When Lu₂S₂Te (space group No. 71) is calculated with PBEsol, the ΔEf is -1.80 eV/atom.

When ScNiAlN (space group P4/nmm) is calculated with PET-OMat-S (machine-learned potential), the ΔEf is -0.97 eV/atom.